a-InGaZnO (In:Ga:Zn = 3:1:1), Zn atom (neighbours O at 1.96, 2.00, 2.18 and 2.29 Å; H at 1.57 Å; nearest metal Ga at 2.94 Å; 1.57 Å from the defect) at interstitial H (charge -1; as H on metal; nearest metals Zn at 1.6 Å, In at 2.0 Å, In at 2.7 Å, Ga at 3.1 Å and In at 3.4 Å)
functional: LAK ΔSCF on r2SCAN geometries
remark: not checked against measurements; a learned potential made the glass; usually not the lowest form at this charge; without the cell's charged background, about 0.2 eV higher per unit of positive charge
zinc 2p core-level binding energy minus its mean value in the film without defects: 0.03 eV

amorphous InZnO_x (In/Zn = 1/2), Zn atom (neighbours O at 1.95, 1.99 and 2.07 Å; H at 1.62 Å; nearest metal Zn at 2.95 Å; 1.62 Å from the defect) at an O vacancy holding two H (charge 0; as two H on metals; the missing O was bonded to 2 In and 2 Zn; nearest metals Zn at 1.9 Å, In at 2.4 Å, Zn at 2.6 Å, In at 2.8 Å and Zn at 3.0 Å)
functional: HSE06 ΔSCF on r2SCAN geometries
remark: not checked against measurements; a learned potential made the glass
zinc 2p core-level binding energy minus its mean value in the film without defects: 0.16 eV

amorphous GaZnO_x (Ga/Zn = 1/1), Zn atom (neighbours O at 1.86, 1.88 and 1.89 Å; nearest metal Zn at 2.98 Å; 2.13 Å from the defect) at an O vacancy (charge +2; the missing O was bonded to 4 Zn; nearest metals Zn at 1.8 Å, Zn at 2.1 Å, Zn at 2.4 Å, Zn at 2.5 Å and Ga at 3.0 Å)
functional: HSE06 ΔSCF on r2SCAN geometries
remark: not checked against measurements; a learned potential made the glass; without the cell's charged background, about 0.2 eV higher per unit of positive charge
zinc 2p core-level binding energy minus its mean value in the film without defects: 0.41 eV

a-InGaZnO (In:Ga:Zn = 1:3:6), Zn atom (with a share of the trapped electrons; neighbours O at 1.93 and 1.98 Å; nearest metal Zn at 2.47 Å; 1.63 Å from the defect) at an O vacancy with one H 4.2 Å away (charge -1; as H on metal; the missing O was bonded to 1 Ga and 3 Zn; the metals nearest to the vacant site are Zn at 1.4 Å, Zn at 1.4 Å, Zn at 1.6 Å, Zn at 3.4 Å and Zn at 3.4 Å)
functional: r2SCAN ΔSCF
remark: not checked against measurements; a learned potential made the glass; metals trap two of the electrons, and in HSE06 such forms are almost never as stable as charge +1; without the cell's charged background, about 0.2 eV higher per unit of positive charge
zinc 2p core-level binding energy minus its mean value in the film without defects: 0.14 eV